* cesium hexafluorotitanate (Cs<sub>2</sub>TiF<sub>6</sub>) [P-3m1, no. 164]: DFT-PBE energy of formation -3.28 eV per atom
* ice IX (water): DFT (r2SCAN) energy of formation -1.04 eV per atom [measured: H2O (ice, P63/mmc): formation enthalpy = -292.05 kJ/mol, or -1.009 eV/atom (298 K)]
* NaAuS [Cmme, no. 67]: r2SCAN+rVV10 energy of formation -0.73 eV per atom
* Ta<sub>3</sub>V<sub>2</sub>Si<sub>3</sub>C [P6<sub>3</sub>/mcm, no. 193]: DFT-PBE energy of formation -0.65 eV per atom
* NaAlTe<sub>2</sub> [I-42d, no. 122]: HSEsol energy of formation -0.80 eV per atom
* ThVS<sub>3</sub> [Pnma, no. 62]: DFT (r2SCAN) energy of formation -1.92 eV per atom
* CuZnBeSe<sub>3</sub> [C222<sub>1</sub>, no. 20]: DFT-PBE energy of formation -0.49 eV per atom
* Na<sub>2</sub>FeO<sub>3</sub> [C2/m, no. 12]: DFT (r2SCAN) energy of formation -1.65 eV per atom